First-principles data

* C2MoSi [P-4m2], antimony dopant on a molybdenum site, 1 in 8: DFT (PBEsol) (remark: doubtful: it includes the strain energy of another functional's geometry) substitutional energy 0.86 eV